Formula, Symmetry, Theory, Remark, ΔH_f [eV/atom]
trigonal Co3Ni5Si4, P3m1, r2SCAN, -, -0.41
rhombohedral Li2InBiBr6, R-3, r2SCAN, -, -1.29
rhombohedral Pd3Si4, R-3m, vdW-DF-cx, doubtful: it includes the strain energy of another functional's geometry, -0.28
tetragonal Ru4PtGa5, P4/mmm, r²SCAN+SOC, -, -0.39
monoclinic Pb2MgZnS4, Pm, PET-MAD-S 1.6 (machine-learned potential), -, -0.93
orthorhombic Co3Ru3Al5Ge, Cmm2, LDA, doubtful: it includes the strain energy of another functional's geometry, -0.60
tetragonal GeSi5C6, P-4m2, r2SCAN, -, -0.24
orthorhombic Au4AgSb, Cmmm, r²SCAN+SOC, doubtful: it includes the strain energy of another functional's geometry, 0.06
Ni2AuIn2, P3m1, r2SCAN, doubtful: it includes the strain energy of another functional's geometry, -0.17
SrGa2O4, Pnma, r2SCAN, -, -2.39
Cs3KO8, C2, SevenNet-l3i5 (machine-learned potential), -, -0.85
rhombohedral Pb2Sn2CdS5, R3m, BEEF-vdW, doubtful: it includes the strain energy of another functional's geometry, -0.53
monoclinic In2TiSe3, P21/m, rev-vdW-DF2, -, -0.72
triclinic VN4, P-1, r2SCAN, not the ground state; doubtful, 0.16
FeCN2, P-6m2, PBEsol, -, 0.14
MnGe, P213, rMS-RPBEl, doubtful: it includes the strain energy of another functional's geometry, -0.17
Sc2AlSe, R3m, r2SCAN, -, -0.96
monoclinic Sr3Mg2As4, C2/m, r2SCAN, -, -1.18
rhombohedral Sr2CoAl, R3m, PET-OMat-S (machine-learned potential), -, -0.05
cubic TaW2Cu, Fm-3m, r2SCAN, -, 0.47
Lu6TeO12, R-3, PBEsol, -, -3.19
tetragonal Ag2CuNTe4, P-421m, OFR2, doubtful: it includes the strain energy of another functional's geometry, 0.27
triclinic Ba2Ag4Sn2SeS5Te2, P1, PBEsol, -, -0.69
tetragonal UPtGa5, P4/mmm, PBEsol, -, -0.44